Simulation summary

r²SCAN+SOC gives Pd substituting for Nb in Nb2AlC MAX phase in P63/mmc (1 in 16) a density of states within about 0.4 eV of the Fermi level of 0.371 states/eV per atom.
SevenNet-0 (machine-learned potential) gives Ag2GeTe3 in Cc a lowest optical phonon at the zone centre (negative if imaginary) of 15.05 cm⁻¹.